Calculated properties

compound & case & method & remark & segregation energy at the most favorable site relative to the corresponding bulk CoSi2 site, negative if segregating [eV] \\
\hline
interstitial F at the Σ5 (310)[001] symmetric tilt grain boundary in fluorite CoSi2 & 1.12 solute atoms per nm² & PBEsol & not checked against measurements; a lower structure may exist & -2.51 \\